Calculations on As on Bi's site in BiSbTe3 in P2/m (an ordered alloy) with DD-RSH-CAM yield an As–Te nearest-neighbour bond length for charge 0 of 2.74 angstrom and an off-center displacement of As (charge state 0) of 0.03 angstrom.